zinc-blende GaP [F-43m], nitrogen–sulfur defect pair (N_P–S_P), charge 0, spin 1/2, about Cs symmetry, nucleus: P with 4 Ga at 2.35 to 2.43 Å, 2.43 Å from the atom with the most spin, mean of 2 alike
functional: HSE
remark: this charge is never the stable one; the isotropic part lacks core polarization
³¹P isotropic hyperfine interaction a_iso: 113 MHz
anisotropic part of the ³¹P hyperfine tensor, (A∥ − a_iso)/2: 11.2 MHz